## Rh3Pt5 [I4/mmm]
PET-OMAD-S (machine-learned potential) results
C44: 125.8 GPa
ν (Hill average): 0.326

## KBiSTe [R3m]
PET-OMAD-S (machine-learned potential) results
C44: 19.54 GPa
ν (Hill average): 0.253
speed of sound (longitudinal, polycrystalline): 3.158 km/s
transverse sound velocity vt of the polycrystalline aggregate: 1.815 km/s
θD from elastic constants: 190.8 K

## Sn6SiO8 [F-43m]
DFT-PBEsol results
C44: 27.74 GPa
ν (Hill average): 0.285

## YbAgGe [P-62m]
MACE-MPA-0 (machine-learned potential) results
C44: 42.83 GPa
ν (Hill average): 0.281
speed of sound (longitudinal, polycrystalline): 3.357 km/s
transverse sound velocity vt of the polycrystalline aggregate: 1.852 km/s
θD from elastic constants: 221.1 K
expt.: C44 34.4 GPa (ZrNiAl type, single crystal, 4.2 K, ultrasonic phase comparison)